rMS-RPBEl predicts that LaCoNiAs2 (space group I-4m2) (-3% uniaxial strain along [001]) (remark: doubtful: it relaxed to a cell whose proportions differ from the given one's by over 8%) has a density of states within about 0.2 eV of the Fermi level of 0.558 states/eV per atom, a spin polarisation near the Fermi level of -20.18 %, a largest spin moment on one atom of 1.297 μB, an energy relative to the unstrained cell of 2.489 meV/atom and a uniaxial stress, positive in tension of -1.482 GPa. optB86b-vdW predicts that La$_{2}$ScSi$_{2}$ (space group #71) has a density of states within about 0.2 eV of the Fermi level of 1.026 states/eV per atom.